Calculated properties

| crystal | symmetry | system | functional | remark | initial-state C 1s core-level shift (CLS) in binding energy vs. pristine bulk, mean over 2 atoms 2.4 Å from the defect centre [eV] | initial-state C 1s core-level shift ΔE$_{B}$ with respect to the perfect crystal for the atom at 2.5 Å from the defect centre [eV] | initial-state Si 2p core-level shift (CLS) in binding energy vs. pristine bulk, mean over 3 atoms 2.5 Å from the defect centre [eV] | initial-state C 1s core-level shift ΔE$_{B}$ with respect to the perfect crystal for the atom at 2.9 Å from the defect centre [eV] | initial-state C 1s core-level shift (CLS) in binding energy vs. pristine bulk, mean over 2 atoms 3.2 Å from the defect centre [eV] | initial-state C 1s core-level shift (CLS) in binding energy vs. pristine bulk, mean over 2 atoms 3.7 Å from the defect centre [eV] |
|---|---|---|---|---|---|---|---|---|---|---|
| 4H-SiC | P63mc | Al on Si's site next to O on C's site, 4H polytype, charge +1, on the Si site with 4 C at 1.88 to 1.89 Å and the C site with 4 Si at 1.88 to 1.90 Å | r2SCAN | such values missed their lab check | -0.18 | -0.22 | 1.45 | 0.65 | 0.64 | 0.65 |